DFT results

Calculations on ordered Zr₀.₅Ti₀.₅N (space group I4₁/amd) with MS-B86bl yield an electronic DOS in a window of about ±0.4 eV centered on the Fermi energy of 0.417 states/eV per atom.

Calculations on Si substituting for Al in LaNiAl (space group P21/c) (1 in 8) with r2SCAN+SOC yield an electronic DOS in a window of about ±0.4 eV centered on the Fermi energy of 0.546 states/eV per atom.

With r²SCAN, we obtain for a niobium-for-tungsten substitution (Nb_W) in B2 W₀.₅Mo₀.₅ (1-in-16 replacement) an electronic DOS in a window of about ±0.4 eV centered on the Fermi energy of 0.491 states/eV per atom.

Calculations on Cs2UBr6 (space group Fm-3m) with HSE06 (remark: doubtful) yield an electronic DOS in a window of about ±0.4 eV centered on the Fermi energy of 0.468 states/eV per atom and an electron spin polarization in an energy window around E_F of 100 %.

Calculations on TiPt₃Si₃Ge (space group Pm) with r2SCAN+SOC yield an electronic DOS in a window of about ±0.4 eV centered on the Fermi energy of 0.462 states/eV per atom.

With PBEsol, we obtain for H substituting for Ge (site 3 of 3) in Sn3Ge3Si8 (space group R3m) (1 in 9) (remark: doubtful: it relaxed to a cell whose proportions differ from the given one's by over 8%) an electronic DOS in a window of about ±0.4 eV centered on the Fermi energy of 0.146 states/eV per atom.

Calculations on γ-Ti₃O₅ with GFN1-xTB (tight binding) yield an electronic DOS in a window of about ±0.4 eV centered on the Fermi energy of 1.375 states/eV per atom.

Calculations on Ni₅S₈ (space group C2/m) with r2SCAN+rVV10 yield an electronic DOS in a window of about ±0.4 eV centered on the Fermi energy of 0.578 states/eV per atom.

Calculations on Nb₅Cr (space group Cmmm) with r2SCAN+rVV10 yield an electronic DOS in a window of about ±0.4 eV centered on the Fermi energy of 1.205 states/eV per atom.

With PBEsol, we obtain for a neutral tantalum-on-tungsten antisite (Ta_W) in TaW₂MoSi₈ (space group C2/m) (36 atoms per supercell) an electronic DOS in a window of about ±0.4 eV centered on the Fermi energy of 0.224 states/eV per atom.

With HSE06, we obtain for a neutral copper vacancy defect (Vac_Cu) (site 3 of 3) in Ti₅Cu₃Al₂ (space group P3m1) (40 atoms per supercell) an electronic DOS in a window of about ±0.4 eV centered on the Fermi energy of 0.514 states/eV per atom.

Calculations on Zr3Nb3Au2 (space group R32) with N12-SX yield an electronic DOS in a window of about ±0.4 eV centered on the Fermi energy of 0.432 states/eV per atom.

Calculations on Ga substituting for Rh in SrRhPF (space group P4/nmm) (1 in 8) with vdW-DF3-opt1 yield an electronic DOS in a window of about ±0.4 eV centered on the Fermi energy of 0.361 states/eV per atom.

Calculations on Ba₂Au₃Zn₄Sn (space group P4̄m2) with HSE06 yield an electronic DOS in a window of about ±0.4 eV centered on the Fermi energy of 0.412 states/eV per atom.

With LDA, we obtain for AgCu9 (space group Cmmm) an electronic DOS in a window of about ±0.4 eV centered on the Fermi energy of 0.277 states/eV per atom.

With r²SCAN, we obtain for Mn substituting for Ru (14-fold site) in Ru6GeSi5 (space group Pmmm) (1 in 12) an electronic DOS in a window of about ±0.4 eV centered on the Fermi energy of 0.179 states/eV per atom.